Relaxed structures from a DFT study of the recoil ejection of H2S from the surface of a monolayer of MoS2, then modified (added H: 8.6 per nm²)

They can include metastable forms, forms that only their symmetry keeps from distorting, and reference structures, such as a clean host or a free molecule. Many lattices were held, and may come from another functional. Learned potentials proposed many of the starting structures, and made any amorphous part.

A slab (12 H, 16 Mo and 32 S atoms), relaxed in r2SCAN:
60
Lattice="12.6927 0 0 -6.3464 10.9922 0 0 0 19" pbc="T T F"
S 1.575 0.912 1.854
S 11.07 0.935 1.912
S 3.241 3.643 1.91
S 0.013 3.655 1.914
S 1.571 6.422 1.926
S 4.725 6.436 1.855
S 3.115 9.182 1.921
S 6.353 9.162 1.884
S -1.61 6.439 2.039
S 4.823 0.848 2.097
S 7.824 0.97 2.083
S 6.44 3.635 2.098
S 9.458 3.704 2.071
S 8.002 6.308 2.103
S -3.05 9.163 2.139
S -0.09 9.209 2.107
Mo 3.124 1.737 3.445
Mo 6.261 7.281 3.429
Mo 4.74 10.081 3.446
Mo 0.013 1.812 3.465
Mo 9.535 1.813 3.536
Mo -1.524 4.555 3.524
Mo 1.626 4.564 3.451
Mo 4.827 4.698 3.455
Mo 3.169 7.338 3.475
Mo -4.747 10.159 3.457
Mo 0.032 7.289 3.553
Mo 1.594 10.07 3.553
Mo 6.238 1.889 3.736
Mo -3.161 7.29 3.723
Mo 7.868 4.599 3.814
Mo -1.657 10.159 3.804
H 7.956 8.195 3.881
H 6.479 5.6 4.253
H 4.536 0.993 4.45
H 6.335 3.644 4.439
H 8.42 6.236 4.602
H -3.326 9.95 4.562
S 11.147 0.876 5.041
S 0.089 3.623 5.037
S 3.253 3.629 4.954
S 6.3 9.173 5.006
S 1.576 0.911 5.082
S 7.984 0.892 5.103
S 9.661 3.576 5.109
S -1.465 6.305 5.117
S 1.649 6.352 5.057
S 4.719 6.468 5.104
S 0.104 9.075 5.119
S 3.212 9.155 5.052
S -3.777 7.959 6.158
S 5.556 2.346 6.372
S 7.63 4.934 6.386
S -1.845 10.493 6.403
H 6.386 3.478 6.54
H 6.578 5.775 6.522
H -2.827 9.058 6.476
H 3.397 0.263 6.574
H -3.159 7.042 6.92
H 6.439 1.573 7.028
